DFT-r2SCAN run on amorphous In-Zn oxide (In:Zn = 2:1), In atom (bonded to 5 O; 3.75 Å from the defect) at interstitial H (charge -1; as H on metal; nearest metals Zn at 1.7 Å, In at 1.8 Å, Zn at 3.0 Å, In at 3.2 Å and In at 3.3 Å) (remark: not checked against measurements; a learned potential made the glass; usually not the lowest form at this charge; without the cell's charged background, about 0.2 eV higher per unit of positive charge; with the core hole its sign may differ) finished: initial-state In 1s binding-energy shift (relative to its element's mean in the defect-free film) = -0.10 eV, initial-state In 1s binding-energy shift (relative to the same atom without the defect) = 0.02 eV
DFT-r2SCAN run on amorphous 2:1:1 indium-gallium-zinc oxide, In atom (bonded to 6 O; to 5 O without the defect; 2.98 Å from the defect) at an O vacancy (charge +2; the missing O was bonded to 2 In and 2 Ga; nearest metals In at 2.2 Å, In at 2.5 Å, Ga at 2.5 Å, Ga at 2.6 Å and In at 3.0 Å) (remark: not checked against measurements; a learned potential made the glass; includes a lasting rearrangement of the glass; without the cell's charged background, about 0.2 eV higher per unit of positive charge; with the core hole its sign may differ) finished: initial-state In 1s binding-energy shift (relative to its element's mean in the defect-free film) = -0.37 eV, initial-state In 1s binding-energy shift (relative to the same atom without the defect) = -0.43 eV
DFT-r2SCAN run on In2O3 in the amorphous phase, In atom (bonded to 5 O; 3.38 Å from the defect) at interstitial H (charge +1; as a hydroxyl; nearest metals In at 2.6 Å, In at 2.7 Å, In at 2.8 Å, In at 2.9 Å and In at 3.1 Å) (remark: not checked against measurements; a learned potential made the glass; without the cell's charged background, about 0.2 eV higher per unit of positive charge; with the core hole its sign may differ) finished: initial-state In 1s binding-energy shift (relative to its element's mean in the defect-free film) = -0.08 eV, initial-state In 1s binding-energy shift (relative to the same atom without the defect) = 0.13 eV
DFT-r2SCAN run on InGaZnO4 in the amorphous phase, In atom (bonded to 5 O; 3.24 Å from the defect) at interstitial H (charge -1; as a hydroxyl; nearest metals Ga at 2.3 Å, In at 2.8 Å, In at 2.9 Å, In at 3.2 Å and In at 3.3 Å) (remark: not checked against measurements; a learned potential made the glass; it may ionize in a larger cell; metals trap two of the electrons, and in HSE06 such forms are almost never as stable as charge +1; without the cell's charged background, about 0.2 eV higher per unit of positive charge; with the core hole its sign may differ) finished: initial-state In 1s binding-energy shift (relative to its element's mean in the defect-free film) = -0.36 eV, initial-state In 1s binding-energy shift (relative to the same atom without the defect) = -0.13 eV
DFT-r2SCAN run on amorphous In-Ga-O with In:Ga = 3:1, In atom (with a share of the trapped electrons; neighbours O at 2.19, 2.20, 2.27, 2.42 and 2.44 Å; nearest metal In at 2.97 Å; 2.66 Å from the defect) at interstitial H (charge -1; as a hydroxyl; nearest metals In at 2.5 Å, In at 2.7 Å, In at 2.7 Å, In at 2.7 Å and In at 2.8 Å) (remark: not checked against measurements; a learned potential made the glass; it may ionize in a larger cell; metals trap two of the electrons, and in HSE06 such forms are almost never as stable as charge +1; without the cell's charged background, about 0.2 eV higher per unit of positive charge; with the core hole its sign may differ) finished: initial-state In 1s binding-energy shift (relative to its element's mean in the defect-free film) = 0.24 eV, initial-state In 1s binding-energy shift (relative to the same atom without the defect) = -0.01 eV
DFT-r2SCAN run on amorphous In-Zn oxide (In:Zn = 1:1), In atom (bonded to 5 O; 3.24 Å from the defect) at interstitial H (charge -1; as H on metal; nearest metals In at 1.8 Å, Zn at 2.3 Å, Zn at 2.6 Å, Zn at 2.7 Å and In at 3.2 Å) (remark: not checked against measurements; a learned potential made the glass; usually not the lowest form at this charge; without the cell's charged background, about 0.2 eV higher per unit of positive charge; with the core hole its sign may differ) finished: initial-state In 1s binding-energy shift (relative to its element's mean in the defect-free film) = 0.30 eV, initial-state In 1s binding-energy shift (relative to the same atom without the defect) = -0.03 eV
DFT-r2SCAN run on amorphous 1:1:4 indium-gallium-zinc oxide, In atom (bonded to 5 O; 3.46 Å from the defect) at interstitial H (charge -1; as a hydroxyl; nearest metals Zn at 2.5 Å, Zn at 2.5 Å, Zn at 2.5 Å, Zn at 2.6 Å and Zn at 3.1 Å) (remark: not checked against measurements; a learned potential made the glass; metals trap two of the electrons, and in HSE06 such forms are almost never as stable as charge +1; without the cell's charged background, about 0.2 eV higher per unit of positive charge; with the core hole its sign may differ) finished: initial-state In 1s binding-energy shift (relative to its element's mean in the defect-free film) = -0.06 eV, initial-state In 1s binding-energy shift (relative to the same atom without the defect) = -0.05 eV
DFT-r2SCAN run on amorphous In-Ga-Zn oxide (In:Ga:Zn = 4:2:3), In atom (bonded to 6 O; 3.13 Å from the defect) at an O vacancy holding two H (charge +2; as one H on metal and a hydroxyl; the missing O was bonded to 3 In; nearest metals In at 2.1 Å, In at 2.5 Å, Zn at 2.8 Å, In at 2.9 Å and Zn at 3.4 Å) (remark: not checked against measurements; a learned potential made the glass; without the cell's charged background, about 0.2 eV higher per unit of positive charge; with the core hole its sign may differ) finished: initial-state In 1s binding-energy shift (relative to its element's mean in the defect-free film) = -0.46 eV, initial-state In 1s binding-energy shift (relative to the same atom without the defect) = -0.13 eV
DFT-r2SCAN run on amorphous 1:2:1 indium-gallium-zinc oxide, In atom (neighbours O at 2.08, 2.08, 2.14, 2.19 and 2.20 Å; nearest metal Ga at 3.23 Å), pristine, quenched model 3 (remark: not checked against measurements; a learned potential made the glass) finished: initial-state In 1s binding-energy shift (relative to its element's mean in the defect-free film) = 0.35 eV
DFT-r2SCAN run on amorphous In-Zn-O with In:Zn = 1:3, In atom (bonded to 5 O; 2.68 Å from the defect) at interstitial H (charge +1; as a hydroxyl; nearest metals Zn at 2.2 Å, Zn at 2.3 Å, In at 2.7 Å, In at 2.8 Å and Zn at 2.9 Å) (remark: not checked against measurements; a learned potential made the glass; without the cell's charged background, about 0.2 eV higher per unit of positive charge; with the core hole its sign may differ) finished: initial-state In 1s binding-energy shift (relative to its element's mean in the defect-free film) = 0.22 eV, initial-state In 1s binding-energy shift (relative to the same atom without the defect) = 0.09 eV
DFT-r2SCAN run on amorphous In-Ga-O with In:Ga = 1:1, In atom (bonded to 6 O; 2.68 Å from the defect) at interstitial H (charge -1; as H on metal; nearest metals Ga at 1.8 Å, In at 2.0 Å, In at 2.7 Å, In at 3.1 Å and In at 3.4 Å) (remark: not checked against measurements; a learned potential made the glass; usually not the lowest form at this charge; includes a lasting rearrangement of the glass; without the cell's charged background, about 0.2 eV higher per unit of positive charge; with the core hole its sign may differ) finished: initial-state In 1s binding-energy shift (relative to its element's mean in the defect-free film) = 0.04 eV, initial-state In 1s binding-energy shift (relative to the same atom without the defect) = 0.22 eV
DFT-r2SCAN run on amorphous 10:1:1 indium-gallium-zinc oxide, In atom (bonded to 6 O; 3.66 Å from the defect) (the higher in shift of 2 such) at an O vacancy holding two H (charge 0; as two H on metals; the missing O was bonded to 4 In; nearest metals In at 2.1 Å, In at 2.2 Å, In at 2.3 Å, In at 2.3 Å and In at 3.4 Å) (remark: not checked against measurements; a learned potential made the glass; with the core hole its sign may differ) finished: initial-state In 1s binding-energy shift (relative to its element's mean in the defect-free film) = -0.11 eV, initial-state In 1s binding-energy shift (relative to the same atom without the defect) = 0.07 eV